Computed values

According to r2SCAN+rVV10, a short-circuited RuO2(100)/HfO2(001)/RuO2(100) capacitor with a polar Pca2_1 film and O-terminated electrodes (8 cation planes thick, rutile RuO2 strained to fit the film, abrupt single-domain model, polarization counted from cubic fluorite, polarized from bottom to top, with one O moved from the film's outermost layer into the electrode at the top interface, one per 79 Å², neutral cell, planes counted from the interface that the polarization points away from) (remark: not checked against measurements; an electrode reconstructed) has a defect-induced band shift relative to the Fermi level in cation plane 7 of -0.32 eV and a defect-induced band shift relative to the Fermi level in cation plane 8 of -0.37 eV.

At the r2SCAN+rVV10 level, an IrAl(110)/FE-ZrO2(001) (Pca2_1)/IrAl(110) junction at zero bias (short circuit) (8 cation planes thick, CsCl-type IrAl strained to fit the film, abrupt single-domain model, polarization counted from cubic fluorite, polarized from bottom to top, with one O moved from the film's outermost layer into the electrode at the top interface, one per 80 Å², neutral cell, planes counted from the interface that the polarization points away from) (remark: not checked against measurements) shows a defect-induced band shift relative to the Fermi level in cation plane 7 of -0.26 eV and a defect-induced band shift relative to the Fermi level in cation plane 8 of -0.11 eV.